Crystal  Symmetry  Functional  Incompressibility [GPa]
Cs2Rb2OAt2  I4/mmm  PET-MAD-S 1.6+D3(BJ) (machine-learned potential)  10
Cs2K2OCl2  I4/mmm  SevenNet-l3i5 (machine-learned potential)  18
NaIrS2  R-3m  GGA-PBEsol  75
TiAuZnSn  Pmmm  PET-OMAD-S (machine-learned potential)  114
BeAl2TeSe3  P1  GGA-PBEsol  46
WVSiGe3  Amm2  PET-OMat-S (machine-learned potential)  154
In4Ga3P2As5  R3m  PET-OMAD-S (machine-learned potential)  59
TaRu7  P-6m2  GGA-PBEsol  317